Simulation summary

1. AgGa₅Ru₄ [#123]: GGA-PBEsol stiffness matrix element C33 221.7 GPa, stiffness matrix element C44 67.19 GPa, polycrystalline Poisson's ratio ν (Hill average) 0.346, polycrystalline P-wave velocity 5.124 km/s, aggregate shear-wave velocity VS 2.484 km/s, Debye temperature (elastic) 345.7 K
2. Mg2V2O7 [P-1], +1% uniaxial strain along [010]: GGA-PBEsol (remark: doubtful) effective mass of electrons 5.03 m0
3. NbRuCoAl [Pmmm]: HSEsol lowest optical phonon frequency at Γ (imaginary shown as negative) 163.9 cm⁻¹
4. AlFe₃InSi₃ [#2], biaxial ε∥ = +1%, (001) plane: HSE calculated band gap 0.94 eV
5. Br₂GeI [#12], under 3 GPa: HSE06+D3 maximum distance from Ge to its first-shell neighbors 2.469 Å, volume strain εV -24.14 %
6. carbon diselenide [#15]: optPBE-vdW volume 31.8 A^3/atom
7. Al₂GaNi₃Zr₃ [#38], at the lattice parameters of Zr₃Pt₃Al₂Ga: GGA-PBEsol average nearest-neighbor distance ⟨dNN⟩ 2.652 Å, average distance from the Ni site to its 9 nearest neighbors 2.729 Å
8. AgTi₇ [#225]: MACE-MPA-0 (machine-learned potential) lowest optical phonon frequency at Γ (imaginary shown as negative) 42.39 cm⁻¹
9. Re₃S₆Se₄W₂ [#8], under 8 GPa: r2SCAN+D3(BJ) volume 16.9 A^3/atom
10. Ca₂O₄Zr [#139]: GGA-PBEsol hole effective mass (harmonic mean over directions) 1.365 m0
11. Te₈TiV₃ [#166], FM configuration: rVV10+SOC near-Fermi-level density of states (DOS, window half-width ≈ 0.4 eV) 0.729 states/eV per atom, max. atomic spin moment ms 1.337 μB, maximum absolute local orbital moment 0.016 μB
12. Cr₂S₆Ti [#12]: DFT-LDA (remark: doubtful: the run may have ended in a false, metastable or unconverged electronic or spin state) net magnetization 0.00 μB/atom
13. AgBC4N4 [P-43m]: HSE calculated band gap 6.07 eV
14. stannite AZTS: GGA-PBEsol volume 22.2 A^3/atom
15. C₂I₆Sc₆Si [#12]: r2SCAN+D3(BJ) (remark: doubtful) effective mass of electrons 0.57 m0
16. Ga₅GeY₄ [#12]: PET-MAD-S 1.6 (machine-learned potential) E_f -0.68 eV per atom